compound  functional  remark  thermochemical threshold energy at 0 K [eV]
gas-phase SiH2⁺ production via e⁻ + SiH2(OH2) → SiH2⁺ + H2O + 2e⁻  r2SCAN-D4//ωB97X-D3(BJ)  not checked against measurements  9.55